the reaction Ti(N(CH3)2)2* → Ti(CH3NCH2)(N(CH3)2)* + H* on Si/Ti-terminated Ti5Si3(0001) was studied in harmonic transition-state theory on RPBE//rev-vdW-DF2 (remark: the program warned about an electronic state), where its log10 of the forward rate coefficient in s⁻¹ at 200 °C equals 12.9, its log10 of the forward rate coefficient in s⁻¹ at 300 °C equals 12.9, its log10 of the forward rate coefficient in s⁻¹ at 400 °C equals 12.9 and its common logarithm of the rate constant of the back reaction in s⁻¹ per site, at 300 °C and unit coverages equals -1.0. Within HSE06 on r2SCAN geometries, one impact of a neutral 25 eV Br atom on Br-terminated Si(100)-(2×1) (one Br per dimer atom) (vertical incidence, aimed 0.1 Å from the highest Si, line passing 0.77 Å from an Br at z = +2.1 Å and 0.10 Å from an Si at z = 0 (z up from the top), slab 0 K, at the projectile's peak force) (remark: not checked against measurements; one trajectory, not a mean) is found to have a system potential energy measured from that of the unperturbed target and the free projectile of 10.19 eV. the loss of one H atom from adsorbed CH2CC(O)O to the Ir(100) surface, leaving CHCC(O)O* and H* was studied in RPBE//rev-vdW-DF2, where its E_a from the adsorbed reactant equals 0.53 eV. Within r2SCAN+rVV10//rev-vdW-DF2, Si2H6 decomposition (Si2H6* → 2 SiH3*) on Si-terminated NbSi2(10-12) predosed with 7.8 CH3O per nm² (cell cross-section 1.53 nm^2) (remark: the same calculation in rev-vdW-DF2 missed its lab check on clean surfaces' barriers; the surface itself rearranges; the barrier may be too low, as DFT didn't follow the whole path) is found to have an apparent activation barrier, referenced to the gas-phase reactant of 2.74 eV. the reaction SiI2OCH3* → SiIOCH3* + I* on Si-terminated ZrSi2(021) (axes c < a < b) was studied in rev-vdW-DF2, where its length of the breaking Si-I bond in the transition state equals 3.81 Å, its ν‡ (magnitude of the imaginary frequency, fixed slab) equals 102 cm^-1, its net Bader charge on the adsorbate in the activated complex equals -0.79 e and its change in forward activation energy on including zero-point energy equals -0.02 eV. W in place of one Al atom 2.9 Å below the Al-terminated NiAl(100) surface was studied in rev-vdW-DF2, where its signed vertical distance of W above the clean slab's top atoms equals -2.81 Å, its W off-centering distance equals 0.05 Å, its minimum W–Ni interatomic distance equals 2.52 Å, its minimum W–Al interatomic distance equals 2.88 Å, its net charge on tungsten (Bader partitioning) equals 0.28 e and its maximum displacement of the host atoms equals 0.10 Å. Within r2SCAN+rVV10 on rev-vdW-DF2 geometries, an ordered monolayer of the sulfonic acid C4H10O3S (R-SO3H → RSO3* + H*, R = butyl, H* on a surface anion) on pristine GaN(10-10) (remark: not checked against measurements; a small difference, which magnifies errors) is found to have a differential reaction energy per molecule from 2.43 to 3.04 molecules/nm² (negative = favorable) of -4.8 eV and a differential reaction energy per molecule from 3.04 to 4.06 molecules/nm² (negative = favorable) of -2.6 eV. Within r2SCAN meta-GGA, boron substituting for silicon paired with arsenic substituting for silicon (B_Si–As_Si) in 4H-silicon carbide in #186 (4H polytype, charge 0, on the Si site with 4 C at 1.88 to 1.89 Å and the Si site with 4 C at 1.89 to 1.90 Å, atom: As with 4 C at 1.93 to 1.94 Å, part of the defect) is found to have a ground-state q_Bader(As) of 1.30 e. Within LC-ωPBE-D3(BJ)/SMD//B3LYP-D4 with no outer waters, the aqueous conversion of [La(C6H5O7)(OH)(H2O)5]⁻ (square antiprismatic, singlet, ligand bound by 2 carboxyl O, protonated at alcohol O) to [La(C6H5O7)(OH)(H2O)3]⁻ (pentagonal bipyramidal, singlet, ligand bound by 1 alcohol OH and 2 carboxyl O, protonated at coordinated alcohol O) (balanced by liquid water; ligand, in any protonation state: citrate) (remark: not checked against measurements) is found to have a ΔG⦵ at 25 °C of -28.5 kJ mol⁻¹. a missing oxygen atom with 2 added hydrogen atoms near the Si(001)/HfO2 interface (6.5 Å into the amorphous HfO2 from interface 1, the upper (001) face of silicon against HfO2) was studied in HISS (remark: one site in one model; a metastable level in HSE06; the passivant doesn't stay bonded at the defect; an unsure charge correction; its depth differs with its charge; the same calculation in HSE06 missed its lab check), where its ε(+4/+3) − E_VBM, Si equals 0.78 eV. A free-standing (110) nanofilm (thickness 1.21 nm) of cubic Rh (rhodium) in #225 (9 atomic planes, ordered array of 9.8 N adatoms per nm² on the upper surface) was studied in PBEsol on rescaled r2SCAN geometries (remark: functionals differ widely on its moments), where its largest local magnetic moment on any atom equals 0.00 Bohr magnetons. The band of the skeletal bend at CH bonded to two C and Ru (mixed with the antisymmetric Ru-C stretch of CH bonded to two C and Ru; the 3rd highest in wavenumber of 4 such; 2 modes per cell) at the reacting site after the step RuCp2 → C10H9Ru* + H* (RuCp2 dissociates at a C-H bond of a ring) on pristine Ru(0001) slab (supercell cross-section 1.0 nm²) was studied in r2SCAN+rVV10 (remark: such values missed their lab check in r2SCAN+rVV10; the product may have lower forms), where its harmonic wavenumber of the lowest mode in the band equals 606 cm^-1 and its position of the band's highest-lying mode in the harmonic approximation equals 612 cm^-1. Within r2SCAN+rVV10, the reaction Zr* + 2 GaCl3(g) → [2 Ga in Zr's place, with 2 Cl adsorbed]* + ZrCl4(g) at a top Zr atom (originally bonded to 6 O) on bare monoclinic ZrO2(-111) (1.33 nm² cell) (remark: not checked against measurements) is found to have a reaction energy of the conversion of -0.96 eV. Within RPBE at r2SCAN's lattice, a hafnium vacancy defect paired with silicon substituting for hafnium (Vac_Hf–Si_Hf) in orthorhombic HfO2 (hafnium oxide) in #29 (charge -4, C1 symmetry, local vibrational mode: the 3rd highest of 3, mostly of atoms other than the defect's Si) (remark: its lab check passed, but had no case like this; may lie within the host's longitudinal optical band) is found to have a harm. freq. of 804 cm^-1. Within HSE06 hybrid DFT, Al2O3/In0.5Ga0.5As(110) interface with a nearby arsenic vacancy (7.1 Å from interface 1 toward the In0.5Ga0.5As bulk, top (110) In0.5Ga0.5As/Al2O3 boundary, bonds to 2 Ga + 2 In) (remark: one site in one model; one charge is only metastable; this method missed its lab check; includes rebonding) is found to have a configuration coordinate displacement ΔQ for the +1/-1 transition of 17.7 amu^½ Å. Er on Zn's site in ZnTe in F-43m was studied in HSE06 hybrid DFT (remark: this method missed its lab check), where its minimum stable charge state equals -1 e. SiO2(0001) α-quartz surface bearing 9.7 F atoms per square nanometre, after each of 2.8 O atoms per square nanometre was swapped for 2 F atoms (1.44 nm^2 surface supercell) was studied in RPBE//r2SCAN+rVV10, where its ΔV_vac relative to the unmodified surface, referenced to the bulk-like potential in the slab interior equals 0.04 eV. Within LAK ΔSCF on r2SCAN geometries, an O atom (neighbours Ga at 1.85 Å (which has 4 O), Ga at 1.87 Å (4 O), In at 2.21 Å (5 O); 3.74 Å from the defect) at an O vacancy holding one H (charge +1; as H on metal; the missing O was bonded to 1 In and 2 Ga; nearest metals Ga at 1.8 Å, Ga at 1.9 Å, In at 2.1 Å, Ga at 3.0 Å and Ga at 3.3 Å) in amorphous oxide of In and Ga in the atomic ratio 1:2 (remark: not checked against measurements; a learned potential made the glass; without the cell's charged background, about 0.2 eV higher per unit of positive charge) is found to have a core-electron binding energy shift ΔCEBE of O 1s from the O mean in the defect-free film of 0.39 eV. a C vacancy with added 4 H near the interface of SiO2 on the polar faces of 4H-SiC (d = 3.8 Å into 4H-SiC, interface 1: SiO2/Si-face 4H-SiC(0001)) was studied in HSE06 hybrid DFT (remark: one site in one model), where its total spin magnetisation in charge state +1 equals 1 Bohr magnetons and its highest Hirshfeld atomic spin density, on Si, q = +1 equals 0.12 Bohr magnetons. Silicon substituting for aluminum paired with lanthanum substituting for aluminum (Si_Al–La_Al) in α-alumina (energetically preferred configuration in each charge state) was studied in HSE06 hybrid DFT (remark: the pair may not be bound; not checked against measurements), where its (2+/+) charge transition level above the VBM equals 0.51 eV, its rate of change with pressure of E_T − E_V for the (+2/+1) level equals -8 meV/GPa and its d(E_C − E_T)/dp, +2/+1 level equals 59 meV/GPa. the F dopant at the O site of amorphous In-Zn-O with cation ratio In:Zn = 2:1 (at the oxygen position bound to indium at 2.11, 2.14 and 2.16 Å and to zinc at 2.39 Å before defect formation) was studied in HSE06 hybrid DFT (remark: a learned potential made the glass; not checked against measurements; one site in one model), where its Fermi level, counted upwards from the conduction band minimum, at which the ion takes two electrons and parts into a neutral O vacancy and a distant ion (charge +1) equals 1.37 eV. Al on Zn's site next to Cu on Zn's site in wurtzite ZnO in P63mc (charge +1, spin 1/2, about Cs symmetry, nucleus: Al with 4 O at 1.77 to 1.79 Å, part of the defect, 3.28 Å from the atom with the most spin) was studied in r2SCAN on HSE06 geometries, where its ²⁷Al quadrupolar coupling constant equals -0.63 MHz and its integrated spin magnetization in the atom's Voronoi volume equals 0.000 electrons. Within r2SCAN meta-GGA, an ordered substitutional alloy with Os occupying 1/16 of the Cu sites in Cu (copper) in #225 (charge-neutral Cu15Os supercell (Im-3m) under uniaxial tensile stress along [110]) (remark: run without spin, though a magnetic state lies lower at the highest stress) is found to have a true tensile stress σ at ε = 10% of 3.40 GPa. Within HISS, hydrogen in an interstitial position paired with tungsten substituting for hafnium (H_i–W_Hf) in HfZrO4 (HZO) in #7 (spin-polarized, total moment 0 μB at charge state +3 and 1 μB at charge state +2) (remark: the pair isn't bound at some charges; the host also self-traps holes; such values missed their lab check) is found to have a vertical emission energy for radiative capture of a hole by the defect in charge state +2 of 2.18 eV and a vertical optical ionization energy, hole to the valence band, initial charge state +3 of 4.35 eV. α-tungsten monoboride was studied in r2SCAN meta-GGA (remark: not checked against measurements), where its total Fermi surface area, summed over both spins equals 29.2 Å⁻², its average carrier speed at the Fermi level equals 7.46 ×10⁵ m/s and its N(E_F) equals 0.277 states/(eV atom). Within HSE06 hybrid DFT, an O atom (bonded to 3 Al at 1.78 to 1.84 Å; 2.5 Å from the defect's centre; 5.3 Å into the amorphous Al2O3 from the interface) at an O vacancy (charge 0; 5.2 Å into the amorphous Al2O3 from the interface) in a stack of amorphous Al2O3 on amorphous SiO2 (remark: one small model of the interface) is found to have a ground-state IAO charge of O of -0.90 e. heavily doped InP (F-43m) with 1.56% substitution of In by Ga ([Ga] = 3.1×10²⁰ cm⁻³) (periodically repeated neutral impurity, at the pure host's r2SCAN+rVV10 lattice constants, SOC not included) was studied in r2SCAN meta-GGA (remark: not checked against measurements), where its calculated energy gap of the pure host crystal equals 1.083 eV and its calculated bandgap from the top of the filled bands to the bottom of the empty bands in the doped cell, on the sampled k-mesh equals 1.070 eV. Within HSE06//r2SCAN+rVV10, the reaction N(surface) + 3 HBr(g) → 3 Br(surface) + NH3(g) on initially clean β-Si3N4(10-10) with 3.0 N/nm² replaced by Br (3 Br per N) (1.32 nm^2 surface supercell) (remark: not checked against measurements; a rebuilt layer, which a real surface needn't reach; this coverage is unstable against its neighbours, or a lower structure was missed) is found to have a mean energy change of the reaction on going from zero to this coverage of -3.68 eV and a mean reaction energy between 2.3 nm⁻² and this coverage of -1.56 eV. Within r2SCAN+rVV10, free-standing monolayer h-BN with a Stone-Wales defect and one adsorbed Sc atom (landing site when arriving from above) (remark: this method missed its lab check) is found to have a signed height from the midplane of the layer, positive above of 0.87 Å. Within PBEsol ΔSCF on r2SCAN+rVV10 geometries, an S atom (bonded to H and C, and to Ta of the surface) of intact adsorbed EtSH on OH-terminated amorphous Ta2O5 (4.7 OH nm⁻²) (surface concentration Γ = 0.79 nm⁻²) (remark: not checked against measurements; one small patch, and a learned potential made the glass; the surface is metastable, as it has a lower form) is found to have a ΔBE(S 2p3/2) vs. S bonded to H and C in EtSH(g) of -0.73 eV. Within r2SCAN ΔSCF, an O atom (of a hydroxyl; neighbours Zn at 1.87 Å (which has 4 O), Zn at 1.93 Å (4 O); H at 0.972 Å; 0.97 Å from the defect) at interstitial H (charge +1; as a hydroxyl; nearest metals Zn at 2.4 Å, Zn at 2.5 Å, Ga at 2.6 Å, Zn at 2.7 Å and Ga at 3.4 Å) in amorphous oxide of Ga and Zn in the atomic ratio 1:2 (remark: a learned potential made the glass; includes a lasting rearrangement of the glass; without the cell's charged background, about 0.2 eV higher per unit of positive charge) is found to have a core-electron binding energy shift ΔCEBE of O 1s from the O mean in the defect-free film of 0.84 eV. Within r2SCAN ΔSCF, a Ga atom (neighbours O at 1.82, 1.82 and 1.89 Å; H at 1.58 Å; nearest metal Ga at 3.12 Å; 1.58 Å from the defect) at an O vacancy holding two H (charge +2; as one H on metal and a hydroxyl; the missing O was bonded to 3 Ga; nearest metals Ga at 1.8 Å, Ga at 2.0 Å, Ga at 2.2 Å, Ga at 3.1 Å and Zn at 3.6 Å) in amorphous Ga-Zn oxide (Ga:Zn = 5:1) (remark: not checked against measurements; a learned potential made the glass; without the cell's charged background, about 0.2 eV higher per unit of positive charge) is found to have a core-electron binding energy shift ΔCEBE of Ga 2p from the Ga mean in the defect-free film of 0.26 eV.